Calculated properties

Within r2SCAN+rVV10+SOC, Li2CdSnTe3Se (Cm) (remark: doubtful: it includes the strain energy of another functional's geometry) is found to have a formation energy of -0.70 eV per atom.

Hf3MoC2Si2 (P3m1) was studied in r²SCAN, where its formation energy equals -0.71 eV per atom.

MoWReS5Te (Cm) was studied in rev-vdW-DF2 (remark: doubtful: it includes the strain energy of another functional's geometry), where its formation energy equals -0.68 eV per atom.

Within MACE-MPA-0 (machine-learned potential), SrCa2MgO4 (Cmmm) is found to have a formation energy of -2.86 eV per atom.

Within MACE-MPA-0 (machine-learned potential), Au2AgPdIn2 (C2) (remark: doubtful: the cells may differ in a second way, such as a distortion that only some of them made, so their differences needn't come from the stated change) is found to have a formation energy of -0.19 eV per atom.

Cu4Sn2S2Te3Se (P1) was studied in MACE-MPA-0 (machine-learned potential), where its formation energy equals -0.22 eV per atom.

Within HSE, IrCo4 (R-3m) is found to have a formation energy of -0.14 eV per atom.

Within r²SCAN, In2AlGaTe4 (I-42m) is found to have a formation energy of -0.42 eV per atom.